At the r2SCAN with HSE06 band edges level, an As interstitial in rhombohedral LaAlO₃ (remark: a lower state may be missing; such peaks were too low in GaN) shows a luminescence band maximum for radiative capture of an electron by the defect with charge +3 of 1.15 eV. At the ωB97M-V/C-PCM//B3LYP-D4 level, aqueous-phase Al–O bond scission in the Al₂O₃ cluster model Al(OH)₂(H₂O)-OAl(OH)₂(H₂O) by HO₂⁻ without O–O cleavage in the anion (microsolvated by 3 extra waters, 1 mol/L etchant, metal binds the entering ligand first) (remark: this method missed its lab check; includes the metal's uptake of water; the metal may hold too few waters; forms with a further bridge, which can be much lower, were left out) shows a TS4 Gibbs energy ΔG referenced to the separate reactants at 25 °C (Al–O bond rupture) of -41.3 kJ mol⁻¹ and a G(product complex) − G(separated reactants) at 25 °C of -61.7 kJ mol⁻¹. According to LAK on r2SCAN geometries, a Ga atom (bonded to 5 O; 4.00 Å from the defect) at an O vacancy holding one H (charge -1; as H on metal; the missing O was bonded to 1 In and 2 Ga; nearest metals Ga at 1.8 Å, In at 2.4 Å, Ga at 2.8 Å, In at 3.4 Å and Ga at 3.5 Å) in amorphous indium gallium zinc oxide with an atomic ratio of In:Ga:Zn = 3:2:1 (remark: such values missed their lab check; a learned potential made the glass; it may ionize in a larger cell; metals trap two of the electrons, and in HSE06 such forms are almost never as stable as charge +1) has a quadrupole interaction constant C_Q of the ⁷¹Ga nucleus of 13.3 MHz. According to optB88-vdW//rev-vdW-DF2, the surface reaction CH₃CH(CH₃)OH_ads → CH₃C(CH₃)OH_ads + H_ads on Ir(111) with 2.9 × 10¹⁴ cm⁻² of preadsorbed CH₂CHCH₂ (slab cell with a surface area of 1.03 nm²) (remark: the same calculation in rev-vdW-DF2 missed its lab check on clean surfaces' barriers; the layer rearranges into a higher form than its reference, and a lower one may exist) has an energy barrier for the surface reaction from the adsorbed initial state of 1.15 eV, a saddle-point energy with respect to the gaseous reactant of 0.55 eV and a coverage-induced shift of the transition-state energy from its clean-surface value, both relative to the gas phase of 0.61 eV. At the rev-vdW-DF2 level, the reaction Ru(EtCp)2(g) + 31/2 O2(g) → Ru(s) + 14 CO2(g) + 6 H2(g) + 3 H2O(g) (remark: this method missed its lab check, putting depositions too far uphill) shows a reaction energy (electronic) of -61.54 eV, a Gibbs free energy of reaction at 200 °C and 1 bar partial pressure of each gas of -65.81 eV, a Gibbs free energy of reaction at 300 °C and 1 bar partial pressure of each gas of -66.55 eV and a Gibbs free energy of reaction at 400 °C and 1 bar partial pressure of each gas of -67.32 eV. According to rev-vdW-DF2//r2SCAN+rVV10, the reaction Cl* + H* → HCl(g) (recombinative desorption) at the two atoms of one dimer (Ga-Cl and P-H) on otherwise clean GaP(001)-2×4 with mixed dimers (2.36 nm² cell) (remark: not checked against measurements) has an energy of the separated products relative to the initial state of 1.52 eV. According to r2SCAN meta-GGA, a Pt interstitial in S3 Se1 Zn4 (space group P-43m, no. 215) (chemically ordered alloy) (remark: the spin is unsure; a lower state may be missing) has an unpaired-spin count for q = +2 of 0.0, an unpaired-spin count for q = +1 of 1, an unpaired-spin count for q = 0 of 0.0 and a μ_Pt in the PAW sphere at defect charge state q = +1 of 0.36 Bohr magnetons. According to HSE06 hybrid DFT, a vacancy on the Si site near the SiO₂-on-4H-SiC(1-100) interface (4H-SiC side of interface 2, depth 3.8 Å, site with 4 C neighbors) (remark: one site in one model; a metastable level; this method missed its lab check) has a Fermi level above the 4H-SiC VBM at which charge states -1 and -2 have equal formation energy of 2.41 eV, a thermodynamic charge-transition level ε(-1/-2) below the conduction-band minimum of 4H-SiC of 0.72 eV, a trap energy E_T − E_V for the -1/-2 transition, with respect to the a-SiO₂ valence band of 4.91 eV and an E_c − E(-1/-2), amorphous SiO₂ of 2.57 eV. At the r2SCAN on HSE06 geometries level, a Ca dopant on an Al site paired with a C dopant on an O site in sapphire (Al₂O₃) (charge 0, spin 1/2, about C1 symmetry, nucleus: Al with 6 O at 1.84 to 2.02 Å, 2.56 Å from the atom with the most spin) (remark: this charge is never the stable one) shows a ²⁷Al quadrupolar coupling constant of 1.91 MHz and a site spin magnetisation (Voronoi-cell integration) of 0.005 electrons. According to HSE06-D3(BJ)//r2SCAN+rVV10 with a CCSD(T) cluster correction, the reaction O-SiH(NMe2)(OH)* + H2O → O-SiH(OH)2* + HNMe2 (co-reactant's ligand exchange; following O-H* + SiH(NMe2)3 → O-SiH(NMe2)2* + HNMe2 and then O-SiH(NMe2)2* + H2O → O-SiH(NMe2)(OH)* + HNMe2; the grafted Si is bonded to one O of the surface) on α-cristobalite SiO₂(101) at a hydroxyl coverage of 4.9 nm⁻² (one OH per silanol Si) (A_cell = 1.63 nm²) (remark: not checked against measurements) has an energy change on reactant adsorption (adsorbed minus separated) of -0.84 eV and an overall reaction energy ΔE (isolated reactants → isolated products) of 0.02 eV. According to r2SCAN meta-GGA, the V_N–Br complex in Hf1 N1 (space group Fm-3m, no. 225) (Br adjacent to 6 Hf and 12 N, including the cost of creating the N vacancy, relative to gas-phase Br₂ and pure nitrogen) (remark: not checked against measurements) has a solution energy E_sol excluding zero-point energy of 7.69 eV and a dissolution energy including zero-point vibrational energy of 7.72 eV. At the HSE06 hybrid DFT level, an Y dopant on a Sn site in rutile SnO₂ (charge 0, spin 1/2, about Cs symmetry, nucleus: O with 2 Sn at 2.14 to 2.15 Å and 1 Y at 2.38 Å, with the most spin) shows a p-orbital spin population in the atom's PAW sphere of 0.696 electrons.